{"formula": "H-covered GaN(0001)", "case": "reaction AlCH3(g) → AlCH3* (adsorption of a growth species), H on three top atoms in four, 1.05 nm² cell", "xc": "r²SCAN+rVV10", "remark": "not checked against measurements", "adsorption energy E_ads (negative if bound) [eV]": -3.02}
{"formula": "AlMe2Cl adsorbed on bare Si(100), with buckled dimers (p(2×2))", "case": "coverage 0.85 per nm², intact", "xc": "RPBE-D3//r²SCAN+rVV10", "remark": "the same calculation in r2SCAN+rVV10 missed its lab check; partly dissociated, with a bond stretched by over 18%; at best metastable, as a reacted form is lower in r2SCAN+rVV10", "adsorption energy referenced to half a gas-phase [AlMe2Cl]2 molecule [eV]": -1.10}